Calculated properties

| Crystal | Space group | Case | Theory | Remark | Result | experiment |
|---|---|---|---|---|---|---|
| trigonal GeSiC2 | P3m1, #156 | (11-20) biaxial strain, ε = +3.6% | GW (G₀W₀@PBE) | - | calculated bandgap 2.61 eV | - |
| GeSc2Se4 | - | atomically thin sheet, -0.75% in-plane biaxial strain | r2SCAN+rVV10 | - | ΔE vs. the undeformed cell 1.101 meV atom⁻¹; mean normal membrane stress (tension positive) -1.199 N/m | - |
| rhombohedral Ni4GeSi3 | R3, #146 | (0001) biaxial strain, ε = -2.4% | GGA-PBE | - | strain along the (0001) plane normal 2.877 % | - |
| InSe | - | atomically thin sheet | GGA-PBE | - | harmonic average of the effective mass of holes over crystal directions 0.667 m0 | - |
| hexagonal RhW | P-6m2, #187 | - | vdW-DF-C09 | without LO-TO splitting | highest Γ-point phonon frequency 189 cm-1 | - |
| orthorhombic Nb2ScKO6 | Amm2, #38 | - | MACE-MPA-0 (machine-learned potential) | - | lowest zone-center optical phonon frequency (negative if imaginary) 42.73 cm-1 | - |
| forsterite (Mg2SiO4) | Pnma, #62 | under uniaxial strain of +0.75% in the [100] direction | HSE06@PBE | - | calculated bandgap 6.71 eV | unstrained Mg2SiO4 (forsterite, Pnma): band gap 8.8 eV |
| cubic ZnCd3S4 | P-43m, #215 | at a pressure of 3 GPa | Stillinger-Weber (force field) | - | mean atomic volume 22.5 Å^3/atom | - |
| trigonal Al10MoNi | P312, #149 | (0001) biaxial strain, ε = -1.5% | GGA-PBE | - | strain along the (0001) plane normal 1.525 % | - |
| Al2SeS | - | atomically thin sheet | GGA-PBE | - | ⟨dNN⟩ 2.402 Å; z_max − z_min of the atomic positions 4.827 Å; cell parameter a 3.681 Å; average distance from the Al site to its 4 nearest neighbors 2.450 Å | - |
| tetragonal YInSc2N4 | P4/mmm, #123 | - | SevenNet-0 (machine-learned potential) | - | Hill-averaged shear modulus GH 94.04 GPa; Young's modulus (Voigt–Reuss–Hill average) 240.4 GPa; elastic stiffness c11 310.4 GPa; elastic stiffness c12 102.9 GPa; elastic stiffness c13 126.3 GPa; elastic stiffness c33 292.1 GPa | - |
| wurtzite SiGe | P63mc | -1.2% biaxial strain in the (11-20) plane | GGA-PBEsol | - | cell parameter a 3.884 Å; c 6.385 Å; mass density 3.975 g cm⁻³; ⟨dNN⟩ 2.382 Å; minimum first-shell coordination distance d_min of Ge 2.382 Å; first-shell Ge bond distance (max.) 2.396 Å | - |